## IrTi<sub>4</sub>Hf in C2/m, no. 12
r²SCAN results
plasma frequency: 3.11 eV
rms Fermi velocity: 2.87 ×10⁵ m/s
resistivity times mean free path: 16.1 ×10⁻¹⁶ Ω m²
lowest plasma frequency: 2.65 eV
highest plasma frequency: 3.41 eV
resistivity times mean free path along best axis: 13.6 ×10⁻¹⁶ Ω m²

## In<sub>2</sub>Cu<sub>4</sub>TiMg in P4/mmm, no. 123
r²SCAN results
formation energy: -0.13 eV per atom

## SrCd<sub>2</sub>Br<sub>6</sub>·8H<sub>2</sub>O in P2<sub>1</sub>2<sub>1</sub>2, no. 18
r²SCAN+rVV10 results
elastic constant (C11): 46.8 GPa
elastic constant (C12): 19.8 GPa
elastic constant (C13): 18.7 GPa
elastic constant (C22): 40.9 GPa
elastic constant (C23): 20.9 GPa
elastic constant (C33): 38.6 GPa

## Ni<sub>6</sub>MoMg in P4/mmm, no. 123
r²SCAN results
interband ε2 (0.5 eV): 40
interband ε2 (0.75 eV): 74
interband ε2 (1 eV): 69
interband ε2 (1.25 eV): 50
interband ε2 (1.5 eV): 53
interband ε2 (2 eV): 40

## La<sub>6</sub>Sb<sub>3</sub>P<sub>2</sub>Se in C2/m, no. 12
r²SCAN+rVV10 results
band centre from the Fermi level (filled shells, Sb 5p): -1.98 eV
electrons per atom (filled shells, P 3p): 3.9
band centre from the Fermi level (filled shells, P 3p): -2.41 eV
electrons per atom (filled shells, Se 4p): 4.6
band centre from the Fermi level (filled shells, Se 4p): -4.04 eV

## PaTl<sub>2</sub>Rb<sub>3</sub>Se<sub>6</sub> in C2/m, no. 12
r²SCAN+rVV10 results
formation energy: -1.14 eV per atom

## HgPdPr in P-62m, no. 189
r²SCAN results
interband ε2 (3 eV): 14
interband ε2 (5 eV): 5.7

## CuMg14ZnO16 in Pmmm
r²SCAN+U results
electrons per atom (filled shells, Cu 3d): 9.2
band centre from the valence band top (filled shells, Cu 3d): -3.86 eV
electrons per atom (filled shells, Zn 3d): 9.9
band centre from the valence band top (filled shells, Zn 3d): -5.02 eV
electrons per atom (filled shells, O 2p): 5.5
band centre from the valence band top (filled shells, O 2p): -2.94 eV

## gamma-Ge<sub>3</sub>N<sub>4</sub>
HSE06 results
computed band gap: 3.44 eV

## Ir<sub>5</sub>NiLa<sub>8</sub> in I-4, no. 82, 193Ir Mössbauer spectrum
r²SCAN results
mean isomer shift against Ir metal: 2.96 mm/s

## RhCr<sub>2</sub>N in P-6m2, no. 187
r²SCAN results
mean Bader basin volume (Cr): 9.2 Å³
mean Bader basin volume (Rh): 17.0 Å³
mean Bader basin volume (N): 9.3 Å³

## Ba2TiOF6 in Cc
HSE06 results
computed band gap: 5.86 eV